With PBE+D3(BJ), we obtain for AlGaN2 (P4/mmm) a calculated electronic band gap of 1.15 eV.